DFT results

Q: What does rev-vdW-DF2 give for Ir(EtCp)(chd) adsorbed on Ir(211) precovered with 7.7 O per nm² (1.82 nm² cell, chd: 1,3-cyclohexadiene)?
A: The shortest bond from adsorbate C to surface Ir is 2.26 Å, the longest C-C bond length within the adsorbate is 1.54 Å and the longest Ir-C bond length within the adsorbate is 2.41 Å.